First-principles data

compound  system  method  remark  vibrational frequency in the harmonic approximation [cm^-1]
Q³ α-cristobalite SiO2(101) surface (4.9 SiOH nm⁻²)  gain peak (mostly the O-H stretch of OH bonded to Si) in the infrared difference spectrum (after less before, reacting groups only, field normal to the surface, 20 cm-1 line width) of the step In-O-H* + HfCl4 → In-O-HfCl3* + HCl (earlier: InMe3 binds at O-H and loses Me as CH4, then H2O replaces the grafted group's Me with OH, releasing CH4 (twice)), 1.6 nm² cell  r2SCAN+rVV10  such values missed their lab check in r2SCAN+rVV10; the product may have lower forms  3831
amorphous HfO2 with 6.7 OH/nm²  band of the bend of OH bonded to Hf (one mode per cell) at the reacting site before the step O-H* + MoO2Cl2 → O-MoO2Cl* + HCl, 1.2 nm² cell  DFT-PBEsol  such values missed their lab check in r2SCAN+rVV10; one small patch, and a learned potential made the glass  833
ruthenium(0001) carrying a quarter monolayer of oxygen in hcp hollows, (2×2)  band of the C-C stretch of CH bonded to two C and two Ru (mixed with the bend of CH bonded to two C and two Ru; C-C stretch of CH bonded to two C and Ru; one mode per cell) at the reacting site after the step RuCp2 → C10H9Ru* + H* (RuCp2 dissociates at a C-H bond of a ring), 1.0 nm² cell  rev-vdW-DF2  such values missed their lab check in r2SCAN+rVV10; the product may have lower forms  947
surface-hydroxylated α-Al2O3(0001) with bridge-bonded OH at an areal density of 15.3 nm⁻²  band of the O-H stretch of weakly hydrogen-bonded OH bonded to two Al (mixed with the O-H stretch of hydrogen-bonded OH bonded to two Al; one mode per cell) at the reacting site after the step O-H* + SiH2Cl2 → O-SiH2Cl* + HCl, 1.4 nm² cell  DFT-PBEsol  such values missed their lab check in r2SCAN+rVV10; the product may have lower forms  3643